Computed values

antifluorite Mg₂Si, antimony-for-silicon substitution, site fraction 1/16 by SevenNet-0 (machine-learned potential) → substitution energy -0.49 eV
HfSe3 [P21/m], Ge substituting for Se (site 1 of 3), 1 in 24 by r²SCAN (remark: doubtful: it includes the strain energy of another functional's geometry) → substitution energy 1.99 eV
ordered MgPbS₁.₅Se₀.₅ [Pm], bromine-for-sulfur substitution (site 3 of 3), site fraction 1/12 by HSE06 (remark: doubtful: it includes the strain energy of another functional's geometry) → substitution energy 1.09 eV
Ni₄Ti₃Ge₂Si₂ [C2/m], zinc-for-nickel substitution, site fraction 1/12 by PBEsol → substitution energy 1.52 eV
Zr₄MgN₅ [I4/m], carbon-for-nitrogen substitution (next to 2 Mg and 4 Zr), site fraction 1/15 by LAK (remark: doubtful: it includes the strain energy of another functional's geometry) → substitution energy 2.12 eV
stannite ZnCu₂GeSe₄, vanadium-for-copper substitution, site fraction 1/8 by PET-OMat-S (machine-learned potential) → substitution energy 0.57 eV
rock salt YN [Fm3̄m], zirconium-for-yttrium substitution, site fraction 1/27 by PBEsol → substitution energy -0.76 eV
PdAsO₄ [I4₁md], tin-for-arsenic substitution, site fraction 1/6 by r²SCAN → substitution energy -2.11 eV
Mo₂WZrS₈ [P6̄m2], chromium-for-molybdenum substitution, site fraction 1/6 by r²SCAN (remark: doubtful: it includes the strain energy of another functional's geometry) → substitution energy 1.37 eV
GeSiC [P1], As substituting for Ge (site 3 of 4), 1 in 8 by HSE06 (remark: doubtful) → substitution energy 0.54 eV
In₃Pd₂Sr₂ [C2/m], cadmium-for-indium substitution (4-fold site), site fraction 1/12 by SevenNet-l3i5 (machine-learned potential) → substitution energy 0.23 eV
TiO₂-II, yttrium-for-titanium substitution, site fraction 1/8 by r²SCAN+D3(BJ)-ATM → substitution energy 1.84 eV
AlTi₃ [P6₃/mmc], tungsten-for-titanium substitution, site fraction 1/18 by MS0 (remark: doubtful: it includes the strain energy of another functional's geometry) → substitution energy 0.46 eV
Ir₂TaZrSi₂ [P2₁/m], aluminum-for-silicon substitution (9-fold site), site fraction 1/8 by HSE06 → substitution energy 0.89 eV
Al₂Au₂MgBa [P3̄m1], lanthanum-for-barium substitution, site fraction 1/9 by PET-OMat-S (machine-learned potential) → substitution energy -0.17 eV
Ga₂InZr₂ [P4/mbm], lead-for-gallium substitution, site fraction 1/12 by r²SCAN → substitution energy 1.95 eV
SnHf₄S₇Se₃ [P3m1], bismuth-for-hafnium substitution (site 3 of 4), site fraction 1/12 by r²SCAN+D3(BJ) → substitution energy 5.33 eV
OsLaRb₂O₆ [Fm3̄m], zirconium-for-lanthanum substitution, site fraction 1/4 by BEEF-vdW → substitution energy 0.34 eV
Zn₄CuCa₂Ge₃ [C222], gallium-for-germanium substitution (4-fold site), site fraction 1/9 by PET-OMat-S (machine-learned potential) → substitution energy -0.05 eV
ordered Ti₂Sn₀.₅Si₀.₅N [P6̄m2], boron-for-nitrogen substitution, site fraction 1/8 by r²SCAN-L (remark: doubtful: it includes the strain energy of another functional's geometry) → substitution energy 2.08 eV
ordered MoS₀.₅SeTe₀.₅, phosphorus-for-selenium substitution (site 2 of 2) in a sheet, site fraction 1/12 by LDA (remark: doubtful: it includes the strain energy of another functional's geometry) → substitution energy 1.44 eV
ordered In₀.₅Ga₀.₅P₀.₂₅As₀.₇₅ [C2], tellurium-for-arsenic substitution (site 1 of 2), site fraction 1/12 by PBEsol (remark: doubtful) → substitution energy 0.53 eV
Cu₈AgSe₆ [R3̄], sulfur-for-selenium substitution, site fraction 1/12 by LDA (remark: doubtful: it includes the strain energy of another functional's geometry) → substitution energy -0.36 eV
Cu₃RuLa₄ [Pmm2], gold-for-copper substitution (next to 7 La and 2 Ru), site fraction 1/12 by PET-OMat-S (machine-learned potential) → substitution energy -1.23 eV
CdClI, Br substituting for Cl in a sheet, 1 in 12 by r²SCAN+SOC (remark: doubtful: it includes the strain energy of another functional's geometry) → substitution energy 0.29 eV
TiNi2Si6 [P-3m1], Hf substituting for Ti, 1 in 4 by HSE06 → substitution energy 0.11 eV
Pb₆MgS₇ [P1̄], antimony-for-sulfur substitution (site 4 of 4), site fraction 1/14 by r²SCAN+rVV10+SOC (remark: doubtful: it includes the strain energy of another functional's geometry) → substitution energy 2.61 eV
U2Ni2In [P4/mbm], Mg substituting for In, 1 in 6 by PBEsol → substitution energy 0.49 eV
Pt₂Mo₅Nb [P4̄m2], palladium-for-platinum substitution, site fraction 1/8 by rev-vdW-DF2 (remark: doubtful: it includes the strain energy of another functional's geometry) → substitution energy 0.82 eV
Ga₂InBAs₄ [R3m], mercury-for-indium substitution, site fraction 1/4 by HSE06 → substitution energy 0.90 eV
Mg6Rh2Pt [P-3m1], Zn substituting for Pt, 1 in 4 by PBEsol → substitution energy 1.80 eV
V5Au [Cmmm], Pd substituting for Au, 1 in 4 by TM (remark: doubtful: it includes the strain energy of another functional's geometry) → substitution energy -0.36 eV